DFT results

wurtzite Al0.67Sc0.33N co-doped with Ti on 8.33% of cation sites and C on 8.33% of anion sites, fully relaxed, single Al28Sc16Ti4C4N44 SQS, single domain by GGA-PBEsol (remark: not checked against measurements) => piezoelectric constant e33 3.17 C/m², piezoelectric constant e31 -0.79 C/m², piezoelectric constant e15 -0.18 C/m², piezoelectric constant e31,f of a clamped film -3.50 C/m²
magnesium-doped wurtzite ZnO (16.7% of cation sites), (0001) film, -2% biaxial strain, one Zn40Mg8O48 SQS, single-domain by r²SCAN (remark: not checked against measurements) => piezoelectric constant e33 1.06 C/m², piezoelectric constant e31 -0.75 C/m², piezoelectric constant e15 -0.57 C/m², piezoelectric constant e31,f of a clamped film -1.25 C/m²
polar orthorhombic (Pca21) HfO2 with Ca on 3.12% of the cation sites and compensating vacancies on 1.56% of the O sites, (111) film at +2% biaxial strain, one quasi-random Hf31CaO63 cell, single domain, axis 1 the long one and 3 along the polarization as counted from fluorite by LDA (remark: not checked against measurements) => piezoelectric constant e33 -1.17 C/m², piezoelectric constant e31 -1.40 C/m², piezoelectric constant e32 -1.40 C/m², piezoelectric constant e15 -0.21 C/m², piezoelectric constant e24 0.74 C/m²
Hf0.5Zr0.5O2 in the polar orthorhombic phase (space group Pca2_1, No. 29) with uncompensated V_O on 1.56% of O sites, biaxially strained (-2%) (001) film, one Hf16Zr16O63 special quasi-random supercell, monodomain state, direction 1 the long axis and direction 3 the polar axis, with P measured from fluorite by GGA-PBEsol (remark: not checked against measurements) => piezoelectric constant e33 -1.02 C/m², piezoelectric constant e31 -0.82 C/m², piezoelectric constant e32 -1.61 C/m², piezoelectric constant e15 -0.03 C/m², piezoelectric constant e24 0.86 C/m²
indium-doped wurtzite AlN (8.33% of cation sites), (0001) film, -1% biaxial strain, one Al44In4N48 SQS, single-domain by GGA-PBEsol (remark: not checked against measurements) => piezoelectric constant e33 1.32 C/m², piezoelectric constant e31 -0.68 C/m², piezoelectric constant e15 -0.43 C/m², piezoelectric constant e31,f of a clamped film -1.06 C/m²
polar orthorhombic (Pca21) ZrO2 with La on 12.5% of the cation sites and F on 6.25% of the anion sites, zero stress, single Zr28La4O60F4 SQS, single domain, axis 1 ∥ long axis, axis 3 ∥ P (fluorite reference) by r2SCAN+rVV10 (remark: not checked against measurements) => piezoelectric constant e33 -1.38 C/m², piezoelectric constant e31 -1.55 C/m², piezoelectric constant e32 -1.39 C/m², piezoelectric constant e15 -0.21 C/m², piezoelectric constant e24 0.61 C/m²
wz-GaN:Mg,Hf with 12.5% Mg and 12.5% Hf as percentages of all cation sites, fully relaxed, single Ga36Mg6Hf6N48 SQS, single domain by GGA-PBEsol (remark: not checked against measurements) => piezoelectric constant e33 1.48 C/m², piezoelectric constant e31 -0.53 C/m², piezoelectric constant e15 -0.26 C/m², piezoelectric constant e31,f of a clamped film -1.14 C/m²
polar orthorhombic (Pca21) ZrO2 with Ta on 12.5% of the cation sites and compensating vacancies on 3.12% of the cation sites, stress-free, one quasi-random Zr27Ta4O64 cell, single domain, axis 1 the long one and 3 along the polarization as counted from fluorite by GGA-PBEsol (remark: not checked against measurements) => piezoelectric constant e33 -1.77 C/m², piezoelectric constant e31 -1.78 C/m², piezoelectric constant e32 -1.78 C/m², piezoelectric constant e15 -0.25 C/m², piezoelectric constant e24 0.87 C/m²